Computed values

HSE06 hybrid DFT predicts that a (10-10)-oriented film of AuBi (roughly 12 Å in thickness, outermost Bi sites occupied by Sb) (remark: doubtful) has a DOS near EF (about ±0.2 eV) of 0.334 states/eV per atom.
DFT (PBEsol) gives a neutral nickel vacancy (VNi) in Co6PtNi2Al3 in No. 12 (periodic cell with 24 atoms) a DOS near EF (about ±0.4 eV) of 1.198 states/eV per atom, a spin polarization near the Fermi level of -54.63 %, a total spin moment per cell of 16.15 μ_B and a highest spin moment of any atom of 1.322 μ_B.
HSE06+D3(BJ) predicts that selenium-site chlorine (ClSe) (next to 2 Ir and 1 Ni) in IrNiSe4 in No. 12 (1 out of 24) has a ΔE_sub of -0.26 eV.
HSE06 hybrid DFT predicts that Na2HgSe2 in I4/mmm has a mean atomic volume of 30.0 Å³/atom.
HSE06 hybrid DFT gives the CsHg2GaSe4(001) surface in No. 23 (4.6 Å thick film) a surface formation energy of 0.09 J/m^2.
HSE06 hybrid DFT gives a neutral tantalum vacancy (VTa) (site 3 of 4) in TiTa4NbC6 in No. 156 (48-site supercell, all Δμ = 0 relative to the elemental phases) (remark: doubtful: it includes the strain energy of another functional's geometry) a formation energy E_f of 4.37 eV.
r2SCAN meta-GGA predicts that iron-site manganese (MnFe) in clinopyroxene LiFeSi2O6 in No. 15 (1 out of 4) (remark: not the ground state) has a ΔE_sub of -0.90 eV.
PET-MAD-S 1.6 (machine-learned potential) gives tellurium-site polonium (PoTe) in Ag2TeS2Se in No. 9 (1 out of 8) a ΔE_sub of -0.02 eV.
OFR2 predicts that neutral interstitial carbon (C_i) in Hf4Nb2Al3C3 in No. 15 (24-site supercell, all Δμ = 0 relative to the elemental phases) (remark: doubtful: it includes the strain energy of another functional's geometry) has a formation energy E_f of 0.96 eV.
HSE06 hybrid DFT gives Sc4CP2 in No. 55 a DOS near EF (about ±0.4 eV) of 0.525 states/eV per atom.
HSE06 hybrid DFT gives a neutral sulfur vacancy (VS) (next to 1 Ge and 2 Sb) in Ge2SbS3 in No. 2 (36-site supercell, all Δμ = 0 relative to the elemental phases) (remark: doubtful: it includes the strain energy of another functional's geometry) a formation energy E_f of 1.27 eV.
HSE12 predicts that Hf3Ti4C2N5 in No. 160 has a DOS near EF (about ±0.4 eV) of 0.235 states/eV per atom.
HSE06 hybrid DFT gives Cs2PtF4BrCl in No. 107 a ΔHf of -1.93 eV per atom.
r2SCAN meta-GGA predicts that B substituting for Zn in BeZnS2 in I-42d (1 in 8) (remark: doubtful) has a total spin moment per cell of 0.330 μ_B and a highest spin moment of any atom of 0.089 μ_B.
r2SCAN meta-GGA predicts that Ag4Cu3Pd3 in No. 65 has a calculated electronic band gap of 0.00 eV.
MS-B86bl gives carbon-site phosphorus (PC) in NaCN4H3O in No. 51 (1 out of 4) (remark: doubtful: it includes the strain energy of another functional's geometry) a ΔE_sub of 1.99 eV.